{"compound": "α-cristobalite SiO₂(101) surface with 2.4 OSi(CH3)3 and 2.4 OH groups per nm²", "system": "Cl atom (bonded to Ta; Cl-Ta 2.32 Å; one of 4 alike) of intact adsorbed TaCl5, coverage 0.61 per nm²", "method": "PBEsol ΔSCF on r2SCAN+rVV10 geometries", "remark": "not checked against measurements; one of several forms of this termination", "ΔEb(Cl 2p3/2) relative to the Ta-bound Cl site in an isolated TaCl₅ molecule (2.27 Å from its non-H neighbor) [eV]": -2.34}
{"compound": "amorphous Al2O3 with 7.2 F per nm²", "system": "Cl atom (bonded to Ta, and to Al of the surface; Cl-Ta 2.62 Å, Cl-surface Al 2.19 Å) of intact adsorbed TaCl5, coverage 0.90 per nm²", "method": "r2SCAN ΔSCF on r2SCAN+rVV10 geometries", "remark": "not checked against measurements; one small patch, and a learned potential made the glass; the surface is metastable, as it has a lower form; a bond of the surface opens", "ΔEb(Cl 2p3/2) relative to the Ta-bound Cl site in an isolated TaCl₅ molecule (2.27 Å from its non-H neighbor) [eV]": -0.20, "initial-state part of the Cl 2p3/2 shift (relative to Cl bonded to Ta in gaseous TaCl5, 2.27 Å from its heavy neighbour) [eV]": 0.37, "final-state (screening) part of the Cl 2p3/2 shift (relative to Cl bonded to Ta in gaseous TaCl5, 2.27 Å from its heavy neighbour) [eV]": -0.57}
{"compound": "Ir(111)-(2×2)-O (θ = 1/4, fcc sites)", "system": "Cl atom (bonded to Si; one of 3 alike) of intact adsorbed SiCl4, coverage 0.98 per nm²", "method": "r2SCAN ΔSCF on r2SCAN+rVV10 geometries", "remark": "not checked against measurements; at best metastable, as a reacted form is lower", "Cl 2p3/2 binding energy plus the adsorbate-free surface's work function minus the 2p3/2 binding energy of Cl bonded to Si in gaseous SiCl₄ [eV]": -0.88, "initial-state component of the Cl 2p3/2 binding energy shift with respect to Cl bound to Si in gaseous SiCl₄, vacuum-referenced by adding the adsorbate-free surface's work function [eV]": 0.68, "Cl 2p3/2 core-level shift minus its initial-state part, both relative to Cl bonded to Si in gas-phase SiCl₄ and with the adsorbate-free surface work function added [eV]": -1.56}
{"compound": "Ru(0001) with one hcp-bound O atom per four top-layer Ru atoms (2×2 periodicity)", "system": "Cl atom (bonded to 3 Ru of the surface) of the adsorbed product of the step HfCl4 → HfCl3* + Cl*, coverage 0.99 per nm²", "method": "RPBE ΔSCF on r2SCAN+rVV10 geometries", "remark": "not checked against measurements; the product may have lower forms", "Cl 2p3/2 binding energy plus the adsorbate-free surface's work function minus the 2p3/2 binding energy of Cl bonded to Hf in gaseous HfCl₄ [eV]": -2.44}
{"compound": "pristine p(2×2)-reconstructed Si(100) with buckled dimers", "system": "Cl atom (bonded to Si; Cl-Si 2.26 Å) of intact adsorbed Si2Cl6, coverage 0.85 per nm²", "method": "r2SCAN ΔSCF on r2SCAN+rVV10 geometries", "remark": "not checked against measurements; at best metastable, as a reacted form is lower", "Cl 2p3/2 core-level shift with respect to Si-bound Cl in gaseous Si₂Cl₆ [eV]": -3.32, "initial-state contribution to the Cl 2p3/2 core-level shift relative to Cl bonded to Si in gas-phase Si₂Cl₆ [eV]": -1.15, "electronic relaxation part of the chlorine 2p3/2 XPS shift, referenced to Cl attached to Si in Si₂Cl₆ vapour [eV]": -2.17}
{"compound": "OH-terminated m-HfO₂(-111) (terminal OH: 2.3 nm⁻², bridging OH: 2.3 nm⁻²)", "system": "Cl atom (bonded to Hf of the surface; accepting an H bond from O) of reacted SiMe3Cl (split into C3H9Si (on O) and Cl (on Hf)), coverage 0.76 per nm²", "method": "HSE06 ΔSCF on r2SCAN+rVV10 geometries", "remark": "not checked against measurements; other products may be lower", "chemical shift ΔEb of the Cl 2p3/2 photoelectron line against Si-bonded Cl in trimethylsilyl chloride vapour [eV]": -2.10}